single Ru adatom on W(110) with Co in a quarter of its top layer by RPBE (remark: not checked against measurements; the added element's arrangement is assumed) → surface exchange barrier 1.493 eV